Calculated properties

Ga2TeSe, freestanding sheet by HISS → electron affinity 3.7 eV
Ag2SrTe2(001) [C2/c], 6.8-Å-thick slab by DFT-r2SCAN → electron affinity 3.5 eV
AlIn4N5(100) [I-4m2], 6.9-Å-thick slab by DFT (LDA) (remark: doubtful: the cells may differ in a second way, such as a distortion that only some of them made, so their differences needn't come from the stated change) → electron affinity 4.9 eV
BaCaAsF, (101) film, about 8 Å thick (on the ordered crystal's own axes) by PBEsol+D3 → electron affinity 1.2 eV
Sn2PbSSe2(110) [I4/mmm], 11.8-Å-thick slab by DFT-HSE06 → electron affinity 3.3 eV
calcium metaniobate(010) [C2/m], 5.7-Å-thick slab by HSE12s → electron affinity 2.6 eV
Pb2SBr2 [Cmcm], sheet, 1 layer by r2SCAN+rVV10 → electron affinity 3.3 eV
RhBiBr6, freestanding sheet by vdW-DF2 → electron affinity 5.1 eV
ZrSeTe [P63mc], sheet, 5 layers by r2SCAN+D3(BJ) → electron affinity 5.0 eV
Ga6Se5S, freestanding sheet by DFT (LDA) (remark: doubtful) → electron affinity 4.2 eV
AlGeP [P3m1], (11-20) surface, 7.8 Å film by TM → electron affinity 4.5 eV
WZnN2(11-20) [P63/mmc], 4.3-Å-thick slab by r2SCAN+SOC → electron affinity 3.9 eV
IrBa3C3N3(0001) [P63/m], 5.7-Å-thick slab by DFT-HSE06 → electron affinity 1.3 eV
SbSeCl [P63mc], freestanding sheet, layer count 2 by SCAN (remark: doubtful) → electron affinity 6.0 eV
ZnCd4S4Se(11-20) [R3m], 4.1-Å-thick slab by DFT-r2SCAN → electron affinity 3.7 eV
RbICl(100) [P-1], 13.7-Å-thick slab by r2SCAN+D3(BJ)-ATM → electron affinity 3.3 eV